First-principles data

| Compound | System | Theory | Remark | Result |
|---|---|---|---|---|
| Si(100)-(2×1), with one F on each dimer atom | etch step (*Si)2GeF2 + F2(g) → (*Si)GeF3 + *SiF (F2 breaking the Ge-Si back bond; once the site has reacted with 1 F2; Ge in place of the reacting Si atom), 1.18 nm² cell | r2SCAN+rVV10 | a ligand bridges two atoms, which the equation doesn't show; other bonds change too | reaction ZPE change, ΔZPE_rxn (product minus separated reactants) 0.05 eV |
| the reaction Al(CH3)I2* → AlI2* + CH3* on Mo(321) | - | r2SCAN+rVV10//rev-vdW-DF2 | the same calculation in rev-vdW-DF2 missed its lab check; only an estimate, as no saddle converged; a reactant or product has no intact minimum | E_TS − E(gas-phase reactant) -3.04 eV |